First-principles data

We ran HSE on Rh3S8 (R-3, No. 148) and found that its computed energy band gap is 0.0 eV.

When Mn4AlZn3 (I4/mmm, No. 139) is calculated with r²SCAN, the net magnetization is 1.6 Bohr magnetons per atom.

We ran LDA on the (100) surface of CaPdAgSi2 (I-4m2) (10.5 Å film) and found that its electronic density of states near the Fermi level (within about 0.2 eV) is 0.537 states/eV per atom.

When TiIrCuAl (F-43m, No. 216) is calculated with HISS+SOC, the electronic density of states near the Fermi level (within about 0.2 eV) is 0.610 states/eV per atom and the average vF is 3.676 10⁵ m/s.

We ran GGA-PBEsol on an InAl2AsSb2(010) slab (Imm2, No. 44) (12.9 Å thin film) and found that its VBM depth below vacuum is 4.9 eV.

We ran GGA-PBEsol on a Rh2Pt(100) slab (Pnma, No. 62) (8.1 Å thin film) and found that its surface energy σ is 2.7 J m-2.

When a Rb2RuI6(111) slab (Fm-3m, No. 225) (12.7 Å thin film) is calculated with r²SCAN, the largest atomic spin magnetic moment is 1.514 μB.

We ran HSE on W2Mo (I4/mmm, No. 139) and found that its computed energy band gap is 0.0 eV.

When the Nb_Ta defect (site 1 of 3) in TiTaC2 (P4mm, No. 99) (1 of 12 replaced) is calculated with GGA-PBEsol, the substitution energy is 0.2 eV.

When the N_C defect (site 4 of 8) in TiSi7C8 (P3m1, No. 156) (12.5% N substitution) is calculated with HSE (remark: doubtful), the net magnetic moment of the simulation cell (spin only) is 0.040 μB and the largest atomic spin magnetic moment is 0.026 μB.

We ran HSE on a (10-10)-oriented slab of Hf3RhCo2Al3 (with a thickness of about 12 Å, orientation given in the ordered crystal's own axes) and found that its computed energy band gap is 0.0 eV.

When Ag3Sn4 (C2/m, No. 12) is calculated with r²SCAN, the cell parameter a is 13.26 Å, the unit-cell parameter b is 4.431 Å, the unit-cell edge length c is 5.877 Å, the mass per unit volume is 8.078 g cm⁻³, the average nearest-neighbor distance is 2.862 Å and the lattice parameter β (conventional cell) is 108.1 deg.